Q: What does RPBE//rev-vdW-DF2 give for *SiH$_4$ → *SiH$_3$ + *H on Mo(110) predosed with oxygen to 8.0 atoms nm⁻² (supercell area of 1.12 nm²) (remark: the layer rearranges into a higher form than its reference, and a lower one may exist; the clean surface's value is doubtful; the top lies below the separated reactants or products)?
A: The difference in gas-referenced transition-state energy between the covered and clean surfaces (covered − clean) is 0.63 eV.

Task: estimate the rev-vdW-DF2 result for the decomposition of adsorbed Ru(acac)3 to adsorbed Ru(acac)2 and adsorbed acetylacetonate on the ruthenium (0001) surface precovered with 5.0 hydrogen atoms per square nanometer (1.59 nm² cell, acac: acetylacetonate) (remark: this method missed its lab check on clean surfaces' barriers; the search may have missed a lower arrangement of the layer; DFT didn't follow the whole path; the clean surface's value is doubtful).
Answer: difference in gas-referenced transition-state energy between the covered and clean surfaces (covered − clean) 0.17 eV